Simulation summary

| compound | method | remark | calculated gate dielectric bandgap [eV] |
|---|---|---|---|
| a-Zn₀.₈Y₀.₂O₁.₁ in contact with GaN | dielectric-dependent PBE0 | a learned potential made the glass | 3.638 |